Calculated properties

Zr4Co4AlGa in C2/m by BEEF-vdW (remark: doubtful: it includes the strain energy of another functional's geometry) => ΔH_mix relative to Zr₂Co₂Al (Immm) and Zr₂Co₂Ga (Immm) -0.429 meV/atom